DFT results

At the HSE06@PBE level, a neutral S-site vacancy (site 3 of 4) in rhombohedral GeSb₂S₄ (#160) (28 atoms/cell) shows a theoretical widest gap near the Fermi level of 0.267 eV and a theoretical gap between filled and empty levels of 0.267 eV.

At the DFT-HSE06 level, the neutral H interstitial in trigonal AlBNP (#156) (36 atoms/cell) (remark: doubtful) shows a theoretical widest gap near the Fermi level of 1.289 eV, a net spin moment of the cell of 0.000 μB and a largest spin moment on one atom of 0.000 μB.